Calculated properties

a-InGaZnO<sub>4</sub> (cooling rate 270 K/ps), In atom (bonded to 6 O at 2.15 to 2.35 Å), quenched structure 5, no defects | LAK on r2SCAN geometries (remark: such values missed their lab check, which had only other elements; a learned potential made the glass) | indium-115 quadrupolar coupling C_Q -155 MHz